r²SCAN predicts that MgVMo₃N₆ (P6₃22, #182) (remark: the magnetic order is undecided) has a net magnetization of 0.00 μB/atom.
r2SCAN+rVV10 predicts that LaHf3As4 (P63/mmc) (remark: the magnetic order is undecided) has a site magnetic moment (max.) of 0.15 μB, a magnetization of 0.03 T, a magnitude of the spin polarisation of the Fermi-level density of states of 13 % and a ferromagnetic stabilization energy relative to the lowest competing magnetic order of 2 meV per magnetic atom.
r2SCAN+rVV10 gives Au₃F₈ (P2₁/c, #14) a mass density of 8.01 g/cm3, a decomposition energy (negative if stable) of -20 meV atom⁻¹ and a cohesive energy per atom of 2.82 eV atom⁻¹.
r2SCAN+U gives V2SiO4 (Imma) a mass density of 4.50 g/cm3 and a decomposition energy (negative if stable) of 18 meV atom⁻¹.
r²SCAN predicts that TiPt₃ (P6₃/mmc, #194) has a mass density of 17.44 g/cm3, a cohesive energy per atom of 6.34 eV atom⁻¹ and a total density of states (TDOS) at E_F of 0.236 per eV per atom.
r2SCAN+rVV10 predicts that Ca₃₈Mn₇Bi₁₅N₁₅(001) surface (P4/mmm, #123) has an E_vac − E_VBM of 2.33 eV.
r²SCAN gives RbCuMnSe₂ (I4̄m2, #119) a site magnetic moment (max.) of 4.10 μB, a magnetization of 0.00 T and a ferromagnetic stabilization energy relative to the lowest competing magnetic order of -123 meV per magnetic atom.
r²SCAN predicts that Fe3IrO6 (R-3) has a net magnetization of 0.00 μB/atom.
HSE06 fit to orders gives α-NiS (transition: Néel) a MFA antiferromagnetic ordering temperature T_N by total-energy mapping with the HSE06 hybrid functional of 933 K, a Curie-Weiss temperature from HSE06 energy mapping of -1088 K, a magnon band width W_mag (HSE06 fit to spin configurations) of 251 meV and a HSE06 magnon velocity v_m by the energy-mapping method of 88.6 km/s. When it is measured, the Curie-Weiss temperature is -3000 K (β, NiAs type, powder, approximate, fit 300-750 K, magnetic susceptibility).
r2SCAN+rVV10 predicts that Na₂RhH₂ (I4/mmm, #139) has a mass density of 3.97 g/cm3, a decomposition energy (negative if stable) of 159 meV atom⁻¹, a cohesive energy per atom of 2.67 eV atom⁻¹ and a total density of states (TDOS) at E_F of 0.20 per eV per atom.
r²SCAN gives V₆Si₂AsSe₆ (P1, #1) a site magnetic moment (max.) of 1.49 μB, a magnetization of 0.09 T, a magnitude of the spin polarisation of the Fermi-level density of states of 2 % and a ferromagnetic stabilization energy relative to the lowest competing magnetic order of -29 meV per magnetic atom.
r²SCAN gives YW₄B (Cm, #8) a cell volume per atom of 16.2 Å^3/atom.